ZrAuZn2 (Fm-3m), (110) surface, 9.0 Å film; DFT-r2SCAN; theoretical band gap: 0.00 eV
In2Au2Sn (P21/m); HISS+SOC; theoretical band gap: 0.00 eV
(112̄0)-oriented Bi₂O₆U surface (P3̄m1, trigonal), slab thickness = 3.9 Å; DFT-HSE06; theoretical band gap: 3.85 eV
ordered VNi₅As₀.₅P₀.₅ (I4/mmm, tetragonal); HSE12; theoretical band gap: 0.00 eV
MgAs2, (001) film, about 8 Å thick; HISS; theoretical band gap: 1.76 eV
CaMoO₅Pb (Imm2, orthorhombic); BEEF-vdW; theoretical band gap: 2.36 eV
(101)-oriented B₂Fe₃ surface (P4/mbm, tetragonal), slab thickness = 7.5 Å; DFT (LDA); theoretical band gap: 0.00 eV
Ti9Al4Ga2 (Cm); PBEsol+DMFT; theoretical band gap: 0.00 eV
CaYTeSe (R3m); r2SCAN+rVV10; theoretical band gap: 0.00 eV
ordered PtS₁.₅Se₀.₅ (C2/m, monoclinic), 2D slab, number of layers: 2; GLLB-SC; theoretical band gap: 1.67 eV
(101̄0)-oriented LiRhSe₂ surface (P3̄m1, trigonal), slab thickness = 16.3 Å; DFT-HSE06; theoretical band gap: 0.82 eV
(110)-oriented In₂TaTi₃ surface (P4/mmm, tetragonal), slab thickness = 9.3 Å; WC; theoretical band gap: 0.00 eV
(110)-oriented Al₃Au₂Ba surface (C2/m, monoclinic), slab thickness = 8.4 Å; DFT-PBEsol; theoretical band gap: 0.00 eV
ZrGeO4 (P21/c), (010) surface, 9.3 Å film; DFT (LDA); theoretical band gap: 2.71 eV
Sc6PtSeS (P-6); HSEsol; theoretical band gap: 0.00 eV
(110)-oriented CaZn surface (Pm3̄m, cubic), slab thickness = 5.1 Å; DFT-HSE06; theoretical band gap: 0.00 eV
(112̄0)-oriented B₃GaN₃P surface (P3m1, trigonal), slab thickness = 4.3 Å; HSE12s; theoretical band gap: 1.34 eV
V2SnO6 (P-31m); PBEsol+DMFT; theoretical band gap: 0.00 eV
ordered Sn₀.₁₂₅Ge₀.₂₅Si₀.₆₂₅ (P4̄2m, tetragonal); DFT-HSE06; theoretical band gap: 0.72 eV
(010)-oriented Ge₄SiSn surface (Cm, monoclinic), film thickness: 8.2 Å, termination: H; DFT-r2SCAN; theoretical band gap: 1.32 eV
Y2PdAs2 (P63mc), (11-20) surface, 8.5 Å film; HISS; theoretical band gap: 0.64 eV
(010)-oriented MoTi₄ surface (P2₁/m, monoclinic), slab thickness = 6.5 Å; DFT-HSE06; theoretical band gap: 0.00 eV
SiY₃, film with its surfaces parallel to the (010) planes, thickness ~14 Å, Sc replacing the outermost Y atoms; DFT-PBEsol; theoretical band gap: 0.00 eV
ordered Ga₀.₅Al₀.₅P₀.₂₅Sb₀.₅As₀.₂₅ (Pmm2, orthorhombic); DFT-HSE06; theoretical band gap: 0.88 eV